Computed values

r2SCAN with independent particles and HSE06's gap gives chalcopyrite MgSiAs₂ a spread of the onset of absorption between polarisations of 0.23 eV and an electronic permittivity by independent particles of 8.60.